Calculated properties

compound, space group, case, functional, result
Ba3CoNb2O9, P-3m1, +4.5% shear strain between [0001] and [11-20], PET-OMat-S (machine-learned potential), strain energy Es 4.735 meV atom⁻¹; σ_shear 2.409 GPa
nevskite (bismuth monoselenide), P-3m1, "+4.5% shear, axes [11-20] and [0001]", r2SCAN+D3(BJ), strain energy Es 3.881 meV atom⁻¹; σ_shear 0.911 GPa
Cr2Ti2N3, I4/mmm, "+6.75% shear, axes [110] and [001]", MACE-MPA-0 (machine-learned potential), strain energy Es 11.86 meV atom⁻¹; σ_shear 5.734 GPa
TlSe-type GaInSe2, -, +1.6% [110] uniaxial strain, BEEF-vdW, strain energy Es 0.558 meV atom⁻¹; tension-positive uniaxial stress 0.443 GPa